Simulation summary

Formula, Symmetry, Functional, Small-sphere absorption in water over the 400–700 nm range [μm²/μm³], Small-sphere absorption in water over the 700–1350 nm range [μm²/μm³]
CaAg2ZnIn, Imm2, r2SCAN, 28, 3.8
ScPdAs, "Pnma, No. 62", r2SCAN, 11, 2.7
MgIrPtGa, "F-43m, No. 216", r2SCAN, 19, 5.9
Ba3Ag4Ge4, "Immm, No. 71", r2SCAN, 20, 9.7
TiVMoCo, "F-43m, No. 216", r2SCAN, 7.5, 2.7
VNi5Zn4, "P4/mmm, No. 123", r2SCAN, 19, 4.3
VNi2Al5, "I4/mmm, No. 139", r2SCAN, 12, 5.0
Zr5Ge2Bi2, Cmce, r2SCAN, 14, 6.2
Y2Pd9Sb, "P4/mmm, No. 123", r2SCAN, 12, 5.1
SrMgZn2Ga, "Imm2, No. 44", r2SCAN, 20, 6.3
TaTe3, "P21/m, No. 11", r²SCAN+rVV10, 14, 5.8
Ru5IrGa6, "Immm, No. 71", r2SCAN, 18, 11